Simulation summary

ScTi2Al4 (I4/mmm) | HSE06 | V/N: 17.4 A^3/atom
BiAlSb2S6 (R3m) | rVV10 | V/N: 23.9 A^3/atom